DFT results

formula  space group  case  theory  remark  result  experiment
CdZnSn2O6  R3  neutral Sn-on-Cd antisite, 40-atom cell  PW91  -  theoretical largest E$_g$ near the Fermi energy 0.907 eV; theoretical energy separation between the highest filled and lowest empty states 0.630 eV  -
TiMoN2  P-6m2  -  PET-OMAD-S (machine-learned potential)  without LO-TO splitting  top zone-centre optical mode 605 1/cm  -
ordered Ba$_{0.5}$Sr$_{0.5}$TiO$_3$  No. 38  -  DFT (PBE)  -  theoretical E$_g$ 1.86 eV  Ba0.5Sr0.5TiO3 (alloy, Pm-3m): optical gap = 3.2 eV (film, spin-coated at 8000 rpm on Si, annealed at 850 C, Tauc plot from reflectance)
Fe  Fm-3m  neutral H interstitial, 27-atom cell  DFT (PBEsol)  -  maximum change in position of a host atom 0.045 angstrom  -
Fe-Pt-Pd compound Fe$_2$PtPd  No. 47  -  WC  -  net magnetization 1.65 μB/atom  -
Cl$_9$Cs$_3$P$_2$  No. 164  -  vdW-DF-C09  -  theoretical largest E$_g$ near the Fermi energy 2.134 eV; theoretical energy separation between the highest filled and lowest empty states 2.134 eV  -
RbTlTe  Pnma  (010) surface, 5.1 Å film  DFT (PBEsol)  -  theoretical E$_g$ 1.52 eV  -
Co-Ir compound CoIr$_2$  No. 15  (001) surface plane, film thickness 10.8 Å  DFT (PBEsol)  -  net magnetization 0.31 μB/atom  -